{"compound": "Rb2MgGeTe4", "space_group": "I-42m", "system": "+0.8% biaxial strain in the (100) plane", "method": "LDA", "strain energy per atom [meV atom⁻¹]": 0.631, "⟨σ∥⟩ (tension positive) [GPa]": 0.381}
{"compound": "Ga2AsSb", "space_group": "#8", "system": "-3% [100] uniaxial strain", "method": "r²SCAN", "strain energy per atom [meV atom⁻¹]": 8.657, "longitudinal stress in uniaxial tension (+) or compression (−) [GPa]": -3.614}
{"compound": "3R-MoTe2", "space_group": "#160", "system": "(0001)-plane biaxial strain: +3%, cell clamped out of plane", "method": "LDA", "strain energy per atom [meV atom⁻¹]": 21.72, "⟨σ∥⟩ (tension positive) [GPa]": 4.604}
{"compound": "LaAg2Al2", "space_group": "I4/mmm", "system": "+1% uniaxial strain along [110]", "method": "MACE-MPA-0 (machine-learned potential)", "strain energy per atom [meV atom⁻¹]": 0.432, "longitudinal stress in uniaxial tension (+) or compression (−) [GPa]": 0.634}
{"compound": "Si2CN4", "space_group": "#41", "system": "(001)-plane biaxial strain: +0.5%", "method": "r²SCAN", "strain energy per atom [meV atom⁻¹]": 0.880, "⟨σ∥⟩ (tension positive) [GPa]": 2.133}
{"compound": "MgO", "system": "[001]–[110] shear strain: +4.5%", "method": "LDA", "strain energy per atom [meV atom⁻¹]": 8.810, "shear stress τ [GPa]": 6.928}
{"compound": "Sn2Ge3C", "space_group": "#156", "system": "(10-10)-plane biaxial strain: +1.2%", "method": "MACE-MPA-0 (machine-learned potential)", "strain energy per atom [meV atom⁻¹]": 1.992, "⟨σ∥⟩ (tension positive) [GPa]": 1.161}
{"compound": "Mg2STe", "space_group": "#160", "system": "(0001)-plane biaxial strain: +1.5%", "method": "PET-MAD-S 1.6 (machine-learned potential)", "strain energy per atom [meV atom⁻¹]": 3.299, "⟨σ∥⟩ (tension positive) [GPa]": 1.213}
{"compound": "InGa2Al2As5", "space_group": "I-4m2", "system": "+3% uniaxial strain along [110], other dimensions held", "method": "SevenNet-0 (machine-learned potential)", "strain energy per atom [meV atom⁻¹]": 5.421, "longitudinal stress in uniaxial tension (+) or compression (−) [GPa]": 2.302}
{"compound": "YN", "space_group": "#194", "system": "[1-100]–[11-20] shear strain: +1.5%", "method": "PET-MAD-S 1.6 (machine-learned potential)", "strain energy per atom [meV atom⁻¹]": 0.217, "shear stress τ [GPa]": 0.303}
{"compound": "Bi2O2S", "space_group": "#164", "system": "(0001)-plane biaxial strain: -1%", "method": "r²SCAN", "strain energy per atom [meV atom⁻¹]": 1.955, "⟨σ∥⟩ (tension positive) [GPa]": -1.568}
{"compound": "Zn2SSe", "space_group": "#122", "system": "(110)-plane biaxial strain: +1%", "method": "r²SCAN", "strain energy per atom [meV atom⁻¹]": 1.777, "⟨σ∥⟩ (tension positive) [GPa]": 1.339}
{"compound": "alpha-Li2O", "system": "(110)-plane biaxial strain: +1.6%", "method": "LDA", "strain energy per atom [meV atom⁻¹]": 2.451, "⟨σ∥⟩ (tension positive) [GPa]": 3.054}
{"compound": "MgGeN2", "space_group": "#160", "system": "(10-10)-plane biaxial strain: +3%, cell clamped out of plane", "method": "PET-OMat-S (machine-learned potential)", "strain energy per atom [meV atom⁻¹]": 19.37, "⟨σ∥⟩ (tension positive) [GPa]": 7.862}
{"compound": "BeZnSTe", "space_group": "R3m", "system": "+1.6% uniaxial strain along [0001], other dimensions held", "method": "PBEsol", "strain energy per atom [meV atom⁻¹]": 1.980, "longitudinal stress in uniaxial tension (+) or compression (−) [GPa]": 2.198}
{"compound": "NiAs-type MgSe", "system": "(0001)-plane biaxial strain: +1.5%", "method": "r²SCAN+D3(BJ)", "strain energy per atom [meV atom⁻¹]": 4.454, "⟨σ∥⟩ (tension positive) [GPa]": 2.348}